We ran HSE12 on a free-standing 2D crystal of Bi2Po2S (bilayer, 0° twist, Po atop Bi) and found that its VBM depth below vacuum is 5.20 eV.
We ran LAK on a free-standing 2D crystal of CaClSTl (bilayer, 0° twist, Tl atop Cl) (remark: doubtful) and found that its VBM depth below vacuum is 7.37 eV.
When a free-standing 2D crystal of ordered AgBr0.5I0.5 is calculated with DFT (LDA) (remark: doubtful), the VBM depth below vacuum is 6.22 eV.
We ran rVV10 on a sheet of SiP (two layers, turned 180°, P over a hollow) and found that its VBM depth below vacuum is 5.53 eV.
When a free-standing 2D crystal of Ca2In2S5 (bilayer, parallel stacking, S over S) is calculated with r2SCAN+D3(BJ), the VBM depth below vacuum is 5.88 eV.
When a free-standing 2D crystal of PbSeTeZn is calculated with vdW-DF3-opt1 (remark: doubtful), the VBM depth below vacuum is 5.77 eV.
When a free-standing 2D crystal of At2Pb (180°-twisted bilayer, At-on-At stacking) is calculated with rVV10, the VBM depth below vacuum is 5.79 eV.
We ran DFT (LDA) on a free-standing 2D crystal of ordered InSe0.5S0.5 (bilayer, one layer rotated by 180°, S directly above Se) (remark: doubtful) and found that its VBM depth below vacuum is 5.90 eV.
We ran vdW-DF-cx on a free-standing 2D crystal of HISeZr (remark: doubtful) and found that its VBM depth below vacuum is 4.46 eV.
When a free-standing 2D crystal of gallium(II) selenide is calculated with HSEsol, the VBM depth below vacuum is 6.33 eV.
We ran mTASK on a free-standing 2D crystal of SeTe2 (bilayer, one layer rotated by 180°, Te directly above Se) (remark: doubtful) and found that its VBM depth below vacuum is 5.63 eV.
We ran BEEF-vdW on a free-standing 2D crystal of AsGaSiTe (bilayer, parallel stacking, Te over Te) (remark: doubtful) and found that its VBM depth below vacuum is 5.61 eV.
When a sheet of CrSCl (two layers, parallel, Cl over Cr) is calculated with r2SCAN+rVV10 (remark: doubtful), the VBM depth below vacuum is 7.01 eV.
When a free-standing 2D crystal of Ga2Mg2S5 (untwisted bilayer, S over a subsurface S site of the other layer) is calculated with r2SCAN+D4, the VBM depth below vacuum is 5.74 eV.
We ran HSE06+D3 on a free-standing 2D crystal of CaIMgSb (bilayer, 0° twist, I atop Sb) and found that its VBM depth below vacuum is 5.58 eV.
We ran HSE12s on a sheet of Sb2S2Te (two layers, parallel, S over Sb) and found that its VBM depth below vacuum is 6.19 eV.
We ran DFT (LDA) on a free-standing 2D crystal of boron monoselenide (180°-twisted bilayer, Se-on-Se stacking) and found that its VBM depth below vacuum is 5.78 eV.
We ran rVV10 on a free-standing 2D crystal of silicon disulfide and found that its VBM depth below vacuum is 6.62 eV.
When a free-standing 2D crystal of Bi2Po3 (untwisted bilayer, Po over a subsurface Po site of the other layer) is calculated with r2SCAN+D3(BJ), the VBM depth below vacuum is 4.82 eV.
We ran EV93 on a free-standing 2D crystal of HgSe2Sn (bilayer, parallel stacking, Se over Se) (remark: doubtful) and found that its VBM depth below vacuum is 3.70 eV.
When a free-standing 2D crystal of ordered Ga0.5Al0.5Se0.5S0.5 (bilayer, 0° twist, Se atop S) is calculated with rVV10 (remark: doubtful), the VBM depth below vacuum is 5.18 eV.
We ran hybrid DFT (HSE06) on a free-standing 2D crystal of ordered GeSe0.5Te0.5 (remark: doubtful) and found that its VBM depth below vacuum is 4.22 eV.
We ran r2SCAN+rVV10 on a free-standing 2D crystal of HNbS2 (bilayer, 0° twist, S atop H) and found that its VBM depth below vacuum is 6.49 eV.
We ran HSE12s on a free-standing 2D crystal of H2S2Sr (bilayer, 0° twist, H atop S) and found that its VBM depth below vacuum is 6.01 eV.